Simulation summary

compound; space group; system; method; result
α-Al2O3; R-3c; F on O's site next to Hf on Al's site; DFT (r2SCAN); "pairing energy (positive if bound) for F(O)^{+} + Hf(Al)^{+} → (F(O)–Hf(Al))^{2+} -0.56 eV; pairing energy (positive if bound) for F(O)^{+} + Hf(Al)^{0} → (F(O)–Hf(Al))^{+} 0.22 eV; pairing energy (positive if bound) for F(O)^{+} + Hf(Al)^{-} → (F(O)–Hf(Al))^{0} 1.32 eV; pairing energy (positive if bound) for F(O)^{-} + Hf(Al)^{0} → (F(O)–Hf(Al))^{-} 2.37 eV; pairing energy (positive if bound) for F(O)^{-} + Hf(Al)^{-} → (F(O)–Hf(Al))^{2-} 2.60 eV"
GaAs; -; nearest-neighbor B(Ga)–S(As) pair; hybrid DFT (HSE06); "pairing energy (positive if bound) for Fermi level at the valence band maximum -0.38 eV; pairing energy (positive if bound) for Fermi level in the middle of the gap -0.38 eV; pairing energy (positive if bound) for Fermi level at the conduction band minimum -0.22 eV; pairing energy (positive if bound) for neutral pair from neutral constituents -0.22 eV"